Simulation summary

reaction CH3OH* → CH3* + OH* on Ru(0001) precovered with 5.9 CH3 per nm², cell cross-section 1.02 nm^2
functional: rev-vdW-DF2
C–O distance in the transition state, breaking bond: 2.20 angstrom
magnitude of the TS imaginary frequency with the slab atoms held fixed: 350 cm^-1
total net Bader charge of the adsorbed species in the TS geometry: -0.34 e
ZPE(TS) − ZPE(reactant state): -0.17 eV